Computed values

Al3B5N8 (Imm2) (at a pressure of 3 GPa) was studied in optB88-vdW, where its average electron effective mass equals 0.87 m_0. Within DFT (PBEsol), aluminium sulfide (Cc) (remark: doubtful) is found to have an average electron effective mass of 0.29 m_0. Within r2SCAN meta-GGA, Cd4Te3S (Cm) is found to have an average electron effective mass of 0.11 m_0. Within DFT (PBEsol), HfZr2TiO8 (P2) (at 1.5 GPa) is found to have an average electron effective mass of 0.81 m_0. Within PW91, Zr3TiO8 (C222) is found to have an average electron effective mass of 0.83 m_0. Within r2SCAN meta-GGA, MgZnAl4O8 (Cm) (-1.5% equibiaxial strain in (001)) is found to have an average electron effective mass of 0.38 m_0. Cd3SeTe2 (I-4m2) (uniaxial strain ∥ [100]: -2.4%) was studied in DFT (PBEsol), where its average electron effective mass equals 0.05 m_0. baddeleyite-type NbNO (P21/c) (+3% biaxial strain in the (001) plane, other dimensions held) was studied in DFT (PBE) (remark: doubtful), where its average electron effective mass equals 0.79 m_0. WMoS2Se2 (P3m1) was studied in PBE+D3(BJ), where its average electron effective mass equals 0.52 m_0. Within DFT-LDA, CuSbF4 (R-3m) is found to have an average electron effective mass of 0.94 m_0. PbGeSSe (Pmn2_1) was studied in DFT (PBE), where its average electron effective mass equals 0.15 m_0. yttrium niobate (Cmmm) was studied in mBJ, where its average electron effective mass equals 1.03 m_0. Within rev-vdW-DF2, H2SeO4 (P212121) is found to have an average electron effective mass of 0.64 m_0. Cu2Ga2SSe3 (C2) was studied in DFT-LDA (remark: doubtful: the gap is so narrow that the bands may be inverted), where its average electron effective mass equals 0.05 m_0. CdZn2Te3 (P3m1) (+2% strain along [1-100], no Poisson relaxation) was studied in PBEsol+D3, where its average electron effective mass equals 0.06 m_0. Within vdW-DF2, Ga5AlP5As (Cm) (remark: doubtful) is found to have an average electron effective mass of 0.26 m_0. Within MS2, sinoite (disilicon dinitride oxide) (uniaxial strain ∥ [001]: +1%) is found to have an average electron effective mass of 0.45 m_0. Within revTPSS, HfGeSi2O8 (P3m1) is found to have an average electron effective mass of 0.67 m_0. Within DFT (PBE), KInTe2 (I4/mcm) (+1.5% equibiaxial strain in (110)) is found to have an average electron effective mass of 0.32 m_0. Within GFN1-xTB (tight binding), AlB5N6 (R3) (at 4 GPa) (remark: doubtful) is found to have an average electron effective mass of 2.21 m_0. ScAlO3 (Cm) was studied in mBJ (remark: doubtful), where its average electron effective mass equals 4.04 m_0. MgCd4Se2Te3 (I-4m2) (+1.5% strain along [110], no Poisson relaxation) was studied in DFT-LDA, where its average electron effective mass equals 0.06 m_0. Experimentally, SiO2 (amorphous) has an electron mass of 0.5 m_e (film, tunnelling effective mass, thermally grown thin oxide, Fowler-Nordheim tunnelling). Within DFT (PBEsol), high tridymite (silicon dioxide) (+2.4% biaxial (0001) strain at constant perpendicular cell length) is found to have an average electron effective mass of 0.56 m_0. Within DFT (PBE), Ag5PS4Cl2 (Amm2) (-1.6% equibiaxial strain in (010)) is found to have an average electron effective mass of 0.23 m_0.